DFT results

* InTeSe₃ (P2₁/m, #11), n-type conduction: HSE06+SOC (S²σ/τ)_max at room temperature 0.34 ×10¹⁰ W/(m K² s), (S²σ/τ)_max at T = 600 K 0.32 ×10¹⁰ W/(m K² s), (S²σ/τ)_max at T = 900 K 0.41 ×10¹⁰ W/(m K² s)
* La2Al4O9 (Pbam), electrons: HSE06+SOC maximum S²σ/τ at room temperature for abs(S) ≥ 100 μV/K 5.0 ×10¹⁰ W/(m K² s)
* Na₂Mg₂FeH₈ (Pbam, #55), n-type conduction: HSE06+SOC maximum S²σ/τ at room temperature for abs(S) ≥ 100 μV/K 14 ×10¹⁰ W/(m K² s)
* Cd₂GeAs₄ (Pnma, #62), mobile holes (h⁺): r2SCAN+SOC (remark: The undoped crystal's own electrons and holes change the coefficient by 10 μV/K or more up to 10¹⁸ per cm³ at 600 K and up to 10¹⁹ at 900 K, and the second set's often at heavier doping and lower temperature too. Those values, of which some even have their sign reversed, hang on the gap, and on giving electrons and holes the same relaxation time. r2SCAN usually makes a gap too narrow. HSE06 gives these bands a gap of 0.66 eV) (S²σ/τ)_max at room temperature 6.5 ×10¹⁰ W/(m K² s), (S²σ/τ)_max at T = 600 K 20 ×10¹⁰ W/(m K² s), (S²σ/τ)_max at T = 900 K 33 ×10¹⁰ W/(m K² s)